Simulation summary

Calculations on rhombohedral ordered In0.5Al1.5O3 (R3) with PBE yield a lattice parameter along the a axis of 5.013 angstrom and a unit-cell parameter c of 13.49 angstrom.